{"formula": "monoclinic NiSn2Bi", "sg": "P21/m", "xc": "DFT (PBEsol)", "average Ni-site bond length (9 nearest neighbors) [Å]": 2.853}